BaMgTe₂O₇ in Ama2; DFT (r2SCAN); Pugh's ratio B/G: 1.78; longitudinal acoustic velocity: 5.14 km/s; v_t: 2.91 km/s; v_m: 3.24 km/s; T_D: 398 K; minimum lattice contribution to the thermal conductivity: 1.0 W m-1 K-1